compound  space group  system  functional  remark  result  observed
zinc rhodium oxide (ZnRh2O4)  Fd-3m, #227  temperature: 300  Boltzmann equation in PET-MAD, on a structure that the potential relaxed and DFT didn't  -  average phonon thermal conductivity at room temperature from Boltzmann transport with an ML potential 45.32 W m⁻¹ K⁻¹; maximum directional lattice thermal conductivity κ_lat at room temperature (BTE with MLIP force constants) 45.32 W m⁻¹ K⁻¹; min. principal κL (300 K, BTE, MLIP) 45.32 W m⁻¹ K⁻¹; κL anisotropy (max/min) at room temperature from the phonon BTE with an ML potential 1.00; average isotopically pure lattice thermal conductivity at room temperature (BTE, machine-learning potential) 47.30 W m⁻¹ K⁻¹; mean ratio of phonon linewidth to phonon frequency at room temperature from the Boltzmann equation with MLIP force constants 0.35 %  -
Hf2MgO6V  R3, #146  temperature: 300  Boltzmann equation in PET-OMat, on a structure that the potential relaxed and DFT didn't  -  average phonon thermal conductivity at room temperature from Boltzmann transport with an ML potential 10.30 W m⁻¹ K⁻¹; maximum directional lattice thermal conductivity κ_lat at room temperature (BTE with MLIP force constants) 11.13 W m⁻¹ K⁻¹; min. principal κL (300 K, BTE, MLIP) 9.88 W m⁻¹ K⁻¹; κL anisotropy (max/min) at room temperature from the phonon BTE with an ML potential 1.13; average isotopically pure lattice thermal conductivity at room temperature (BTE, machine-learning potential) 10.35 W m⁻¹ K⁻¹; mean ratio of phonon linewidth to phonon frequency at room temperature from the Boltzmann equation with MLIP force constants 1.60 %  -
Al3MgN5Si  P21, #4  temperature: 300  Boltzmann equation in PET-MAD, on a structure that the potential relaxed and DFT didn't  -  average phonon thermal conductivity at room temperature from Boltzmann transport with an ML potential 98.53 W m⁻¹ K⁻¹; maximum directional lattice thermal conductivity κ_lat at room temperature (BTE with MLIP force constants) 105.21 W m⁻¹ K⁻¹; min. principal κL (300 K, BTE, MLIP) 93.18 W m⁻¹ K⁻¹; κL anisotropy (max/min) at room temperature from the phonon BTE with an ML potential 1.13; average isotopically pure lattice thermal conductivity at room temperature (BTE, machine-learning potential) 101.91 W m⁻¹ K⁻¹; mean ratio of phonon linewidth to phonon frequency at room temperature from the Boltzmann equation with MLIP force constants 0.27 %  -
MgNiO2  P4/mmm  temperature: 300, grain: 20  Boltzmann equation in PET-OMat, on a structure that the potential relaxed and DFT didn't  without scattering by spins  average phonon thermal conductivity at room temperature from Boltzmann transport with an ML potential 32.72 W m⁻¹ K⁻¹; maximum directional lattice thermal conductivity κ_lat at room temperature (BTE with MLIP force constants) 33.76 W m⁻¹ K⁻¹; min. principal κL (300 K, BTE, MLIP) 30.64 W m⁻¹ K⁻¹; κL anisotropy (max/min) at room temperature from the phonon BTE with an ML potential 1.10; average isotopically pure lattice thermal conductivity at room temperature (BTE, machine-learning potential) 33.97 W m⁻¹ K⁻¹; a-axis lattice thermal conductivity at room temperature (BTE, machine-learned potential) 33.76 W m⁻¹ K⁻¹  -
lanthanum oxysulfide (La2O2S)  P-3m1, #164  temperature: 300, grain: 20  Boltzmann equation in PET-MAD, on a structure that the potential relaxed and DFT didn't  -  average phonon thermal conductivity at room temperature from Boltzmann transport with an ML potential 9.28 W m⁻¹ K⁻¹; maximum directional lattice thermal conductivity κ_lat at room temperature (BTE with MLIP force constants) 9.87 W m⁻¹ K⁻¹; min. principal κL (300 K, BTE, MLIP) 8.11 W m⁻¹ K⁻¹; κL anisotropy (max/min) at room temperature from the phonon BTE with an ML potential 1.22; average isotopically pure lattice thermal conductivity at room temperature (BTE, machine-learning potential) 9.31 W m⁻¹ K⁻¹; mean ratio of phonon linewidth to phonon frequency at room temperature from the Boltzmann equation with MLIP force constants 1.80 %  thermal conductivity 0.05 W/(cm K) (hexagonal, single crystal)
SiTeS  C2/m  temperature: 300  Boltzmann equation in PET-MAD, on a structure that the potential relaxed and DFT didn't  -  average phonon thermal conductivity at room temperature from Boltzmann transport with an ML potential 1.77 W m⁻¹ K⁻¹; maximum directional lattice thermal conductivity κ_lat at room temperature (BTE with MLIP force constants) 4.54 W m⁻¹ K⁻¹; min. principal κL (300 K, BTE, MLIP) 0.36 W m⁻¹ K⁻¹; κL anisotropy (max/min) at room temperature from the phonon BTE with an ML potential 12.44; average isotopically pure lattice thermal conductivity at room temperature (BTE, machine-learning potential) 1.87 W m⁻¹ K⁻¹; mean ratio of phonon linewidth to phonon frequency at room temperature from the Boltzmann equation with MLIP force constants 3.93 %  -
Ga2GeN4Zn  I-42m, #121  temperature: 300  Boltzmann equation in PET-MAD, on a structure that the potential relaxed and DFT didn't  -  average phonon thermal conductivity at room temperature from Boltzmann transport with an ML potential 90.53 W m⁻¹ K⁻¹; maximum directional lattice thermal conductivity κ_lat at room temperature (BTE with MLIP force constants) 91.82 W m⁻¹ K⁻¹; min. principal κL (300 K, BTE, MLIP) 89.89 W m⁻¹ K⁻¹; κL anisotropy (max/min) at room temperature from the phonon BTE with an ML potential 1.02; average isotopically pure lattice thermal conductivity at room temperature (BTE, machine-learning potential) 101.35 W m⁻¹ K⁻¹; mean ratio of phonon linewidth to phonon frequency at room temperature from the Boltzmann equation with MLIP force constants 0.39 %  -
ordered Cs0.5Na0.5VSi2O6  C2/m, #12  temperature: 300  Boltzmann equation in PET-OMat, on a structure that the potential relaxed and DFT didn't  -  average phonon thermal conductivity at room temperature from Boltzmann transport with an ML potential 10.57 W m⁻¹ K⁻¹; maximum directional lattice thermal conductivity κ_lat at room temperature (BTE with MLIP force constants) 15.55 W m⁻¹ K⁻¹; min. principal κL (300 K, BTE, MLIP) 1.25 W m⁻¹ K⁻¹; κL anisotropy (max/min) at room temperature from the phonon BTE with an ML potential 12.47; average isotopically pure lattice thermal conductivity at room temperature (BTE, machine-learning potential) 10.61 W m⁻¹ K⁻¹; mean ratio of phonon linewidth to phonon frequency at room temperature from the Boltzmann equation with MLIP force constants 1.06 %  -
Co4InLiO8  F-43m, #216  temperature: 300  Boltzmann equation in PET-MAD, on a structure that the potential relaxed and DFT didn't  -  average phonon thermal conductivity at room temperature from Boltzmann transport with an ML potential 28.16 W m⁻¹ K⁻¹; maximum directional lattice thermal conductivity κ_lat at room temperature (BTE with MLIP force constants) 28.16 W m⁻¹ K⁻¹; min. principal κL (300 K, BTE, MLIP) 28.16 W m⁻¹ K⁻¹; κL anisotropy (max/min) at room temperature from the phonon BTE with an ML potential 1.00; average isotopically pure lattice thermal conductivity at room temperature (BTE, machine-learning potential) 28.31 W m⁻¹ K⁻¹; mean ratio of phonon linewidth to phonon frequency at room temperature from the Boltzmann equation with MLIP force constants 0.44 %  -
AlAs2LiSi3  R3m, #160  temperature: 300  Boltzmann equation in PET-MAD, on a structure that the potential relaxed and DFT didn't  -  average phonon thermal conductivity at room temperature from Boltzmann transport with an ML potential 24.29 W m⁻¹ K⁻¹; maximum directional lattice thermal conductivity κ_lat at room temperature (BTE with MLIP force constants) 32.41 W m⁻¹ K⁻¹; min. principal κL (300 K, BTE, MLIP) 8.05 W m⁻¹ K⁻¹; κL anisotropy (max/min) at room temperature from the phonon BTE with an ML potential 4.03; average isotopically pure lattice thermal conductivity at room temperature (BTE, machine-learning potential) 24.69 W m⁻¹ K⁻¹; mean ratio of phonon linewidth to phonon frequency at room temperature from the Boltzmann equation with MLIP force constants 0.57 %  -
Al2As4GeHg  I-42m, #121  temperature: 300, grain: 50  Boltzmann equation in PET-MAD, on a structure that the potential relaxed and DFT didn't  -  average phonon thermal conductivity at room temperature from Boltzmann transport with an ML potential 8.24 W m⁻¹ K⁻¹; average isotopically pure lattice thermal conductivity at room temperature (BTE, machine-learning potential) 8.32 W m⁻¹ K⁻¹; mean ratio of phonon linewidth to phonon frequency at room temperature from the Boltzmann equation with MLIP force constants 0.76 %; proportion of lattice thermal conductivity due to interband phonon tunnelling at room temperature (Boltzmann transport, machine-learned interatomic potential) 1.04 %; 4-phonon scattering normalised by total scattering for heat-transporting modes at room temperature (phonon Boltzmann equation, MLFF) 12.7 %; phonon mean-free-path at a normalised accumulated thermal conductivity of 0.5 at room temperature (Peierls–Boltzmann equation, ML interatomic potential) 154.0 nm  -
CeHf7O16  P1, #1  temperature: 300  Boltzmann equation in PET-OMat, on a structure that the potential relaxed and DFT didn't  -  average phonon thermal conductivity at room temperature from Boltzmann transport with an ML potential 4.99 W m⁻¹ K⁻¹; maximum directional lattice thermal conductivity κ_lat at room temperature (BTE with MLIP force constants) 5.36 W m⁻¹ K⁻¹; min. principal κL (300 K, BTE, MLIP) 4.51 W m⁻¹ K⁻¹; κL anisotropy (max/min) at room temperature from the phonon BTE with an ML potential 1.19; average isotopically pure lattice thermal conductivity at room temperature (BTE, machine-learning potential) 5.00 W m⁻¹ K⁻¹; mean ratio of phonon linewidth to phonon frequency at room temperature from the Boltzmann equation with MLIP force constants 2.17 %  -